r2SCAN+SOC predicts that La2LuScO6 (P21/c, no. 14) has an energy of mixing from LaLuO3 and LaScO3 in the Pnma structure of 5.897 meV/atom.